[HSE06] Ga3PAs2 [No. 156], V_{Ga}^{0} defect (site 4 of 6), 36-atom supercell (remark: doubtful: a missing or small moment may come from starting with too little spin, or none): theoretical largest energy gap near the Fermi level = 0.762 eV, theoretical HOMO-LUMO gap = 0.000 eV
[r2SCAN+rVV10] (001)-oriented ZrCoGe surface [No. 62], thickness t = 10.7 Å: surface energy per unit area = 2.80 J m-2